Calculated properties

Task: estimate the HSE06 result for a neutral H interstitial defect in Au3Cu5Sn8 (P-3m1) (48-atom simulation cell, with respect to the elemental phases) (remark: doubtful: it includes the strain energy of another functional's geometry).
Answer: E_form 1.01 eV

Task: estimate the SevenNet-l3i5 (machine-learned potential) result for a neutral Hf vacancy in HfPtNi4 (F-43m) (24-atom cell, from the pure elements).
Answer: E_form 4.90 eV

Q: What does r²SCAN+SOC give for a neutral vacant Sn site in Zr5Sn3S (P6_3/mcm) (36-atom simulation cell, with respect to the elemental phases) (remark: doubtful: it includes the strain energy of another functional's geometry)?
A: The E_form is 3.80 eV.

Task: estimate the r²SCAN+D4 result for neutral antisite Se on the Na sublattice in Na2BaSiSe4 (I-42m) (32-atom simulation cell, with respect to the elemental phases).
Answer: E_form 3.81 eV

Task: estimate the vdW-DF2 result for a neutral vacant Y site in a sheet of YHBrI (36-atom simulation cell, with respect to the elemental phases) (remark: doubtful: it includes the strain energy of another functional's geometry).
Answer: E_form 9.56 eV

Q: What does r2SCAN give for neutral antisite Zr on the Ge sublattice in ZrTiGeSi3 (C222_1) (36-atom simulation cell, with respect to the elemental phases)?
A: The E_form is 0.86 eV.

Q: What does PBEsol give for neutral antisite Al on the Hf sublattice (14-fold site) in Hf3Ru4Al (R-3m) (32-atom simulation cell, with respect to the elemental phases)?
A: The E_form is 0.55 eV.

Q: What does TM give for a neutral Li interstitial defect in BaScP2O8 (P-3m1) (36-atom simulation cell, with respect to the elemental phases) (remark: doubtful: it includes the strain energy of another functional's geometry)?
A: The E_form is -4.53 eV.

Task: estimate the SevenNet-0 (machine-learned potential) result for a neutral Br interstitial in SnBr2 (P63/m) (36-atom cell, Sn-rich) (remark: doubtful: it includes the strain energy of another functional's geometry).
Answer: E_form 1.69 eV

Q: What does PET-MAD-S 1.6 (machine-learned potential) give for a neutral vacant La site in MgLa2Si2 (P4/mbm) (30-atom simulation cell, with respect to the elemental phases)?
A: The E_form is 3.48 eV.

Q: What does PET-OMat-S (machine-learned potential) give for neutral antisite Te on the S sublattice in a sheet of In3Ga3STe5 (60-atom simulation cell, with respect to the elemental phases)?
A: The E_form is 0.24 eV.

Q: What does rMS-RPBEl give for a neutral Sc-on-Al antisite in ScPt3Al2 (P63/mmc) (48-atom cell, from the pure elements) (remark: doubtful: it includes the strain energy of another functional's geometry)?
A: The E_form is 0.40 eV.

Q: What does PBEsol give for neutral antisite Cu on the Al sublattice (8-fold site) in ScTiCu4Al2 (P4/mmm) (32-atom simulation cell, with respect to the elemental phases)?
A: The E_form is 0.94 eV.

Task: estimate the MS-B86bl result for a neutral O interstitial defect in Y3Zn11 (C2/m) (supercell of 28 atoms, under yttrium-rich conditions) (remark: doubtful: it includes the strain energy of another functional's geometry).
Answer: E_form -2.73 eV

Task: estimate the PBEsol result for neutral antisite Pd on the Sb sublattice (site 2 of 2) in Pd12InSb3 (P4/mmm) (32-atom simulation cell, with respect to the elemental phases).
Answer: E_form 1.04 eV

Q: What does HSE06 give for a neutral Pt interstitial in Ca2Pt4ZnSn3 (P-4m2) (30-atom cell, from the pure elements) (remark: doubtful: it includes the strain energy of another functional's geometry)?
A: The E_form is 0.55 eV.

Q: What does r²SCAN+D3(BJ)-ATM give for a neutral vacant Pd site (site 5 of 5) in TiPd12Sn3 (P4/mmm) (32-atom simulation cell, with respect to the elemental phases) (remark: doubtful: it includes the strain energy of another functional's geometry)?
A: The E_form is 1.29 eV.

Q: What does HSE06 give for neutral antisite Rh on the P sublattice in LaRh2P2 (P3_221) (30-atom simulation cell, with respect to the elemental phases) (remark: doubtful: it includes the strain energy of another functional's geometry)?
A: The E_form is 1.97 eV.

Task: estimate the HSE06 result for neutral antisite Cu on the Pt sublattice (next to 2 Cu and 10 Pt) in Pt8Cu (I4/mmm) (supercell of 27 atoms, under platinum-rich conditions) (remark: doubtful: it includes the strain energy of another functional's geometry).
Answer: E_form 0.46 eV

Task: estimate the PBEsol result for a neutral Cu vacancy in BaSrCu2S2F2 (P4mm) (32-atom cell, from the pure elements).
Answer: E_form 0.33 eV

Q: What does LDA give for a neutral vacant Ge site (site 2 of 2) in Ge3Si5 (P-4m2) (supercell of 32 atoms, under germanium-rich conditions) (remark: doubtful: it includes the strain energy of another functional's geometry)?
A: The E_form is 3.51 eV.

Q: What does vdW-DF-cx give for a neutral vacant O site (next to 1 Li and 2 Ti) in LiScTi2O6 (Pmc2_1) (40-atom simulation cell, with respect to the elemental phases) (remark: doubtful: it includes the strain energy of another functional's geometry)?
A: The E_form is 6.20 eV.

Q: What does PET-MAD-S 1.6 (machine-learned potential) give for neutral antisite Ir on the Zn sublattice in Ca2Ir4ZnGa3 (P-4m2) (40-atom simulation cell, with respect to the elemental phases)?
A: The E_form is 1.16 eV.

Q: What does rVV10 give for a neutral vacant Te site (site 2 of 2) in Bi3Te2Se (P-3m1) (36-atom simulation cell, with respect to the elemental phases)?
A: The E_form is 1.71 eV.